DFT results

wurtzite gallium mononitride, zinc–aluminum defect pair (Zn_Ga–Al_Ga), net magnetization 1 μB (q = 0), 0 μB (q = -1)
functional: HISS
remark: such values missed their lab check
effective vibrational quantum ħΩ at charge 0 along the generalized coordinate Q between charge states 0 and -1: 26 meV
Franck–Condon energy EFC in final charge state -1, from the ground-state geometry of initial charge state 0: 0.99 eV
dimensionless Huang–Rhys coupling constant S for the defect relaxing in charge state -1 from its charge 0 geometry: 24
effective vibrational quantum ħΩ at charge -1 along the generalized coordinate Q between charge states 0 and -1: 37 meV
emission linewidth at 0 K for electron capture by the 0 charge state: 0.47 eV